Computed values

formula & symmetry & method & interband ε$_2$ averaged over 800–2500 nm \\
\hline
Ba3In2Ga2 & C2/m & r²SCAN & 22 \\